- Zr₂SiPb (Pmn2₁, no. 31), -3% uniaxial strain along [010]: MACE-MPA-0 (machine-learned potential) volume per atom 21.1 A^3/atom
- Ti₂HfCN₂ (I4/mmm, no. 139): PET-OMat-S (machine-learned potential) volume per atom 10.7 A^3/atom
- vanadium ruthenium boride (VRuB) (Pmma, no. 51): DFT (PBE) volume per atom 10.8 A^3/atom
- BiGaSe₂Te (P3m1, no. 156), at 1 GPa: DFT-LDA volume per atom 24.7 A^3/atom